{"formula": "La2AuAl7", "sg": "P-4m2", "xc": "PBEsol", "lowest ω_opt(Γ) (< 0 if imaginary) [cm-1]": 23.70}
{"formula": "NaInS2", "sg": "#166", "xc": "PBEsol", "lowest ω_opt(Γ) (< 0 if imaginary) [cm-1]": 122.0, "average lattice thermal conductivity at 300 K [W m⁻¹ K⁻¹]": 2.667, "κL (⊥ c, 300 K) [W m⁻¹ K⁻¹]": 3.141, "c-axis component of the lattice thermal conductivity tensor at 300 K [W m⁻¹ K⁻¹]": 1.717, "direction-averaged lattice contribution to the thermal conductivity at 300 K with every element isotopically pure [W m⁻¹ K⁻¹]": 2.670}
{"formula": "YRh2NiB", "sg": "P4/mmm", "xc": "HSE06", "lowest ω_opt(Γ) (< 0 if imaginary) [cm-1]": 112.5}
{"formula": "ScMoN3", "sg": "Cmcm", "xc": "r2SCAN", "lowest ω_opt(Γ) (< 0 if imaginary) [cm-1]": 81.25}